First-principles data

In2Al4N3Sb3 (P3m1), on the lattice of Ga2Al4N3Sb3; r2SCAN+rVV10; DOS within ~0.4 eV of E_F: 0.256 states/eV per atom
LiPbNiF₆ (P3̄1c); PBE+U; largest local magnetic moment (spin contribution): 1.800 Bohr magnetons
Cu2ZnGeTe4 (I-42m), +2% biaxial strain in the (100) plane, other dimensions held; DFT-PBE; strain energy: 6.784 meV per atom; half-trace of the in-plane stress tensor (compression negative): 1.909 GPa
berlinite (AlPO4) (P3121), -1.5% uniaxial strain along [11-20]; DFT-PBEsol; effective mass of electrons: 0.51 m_0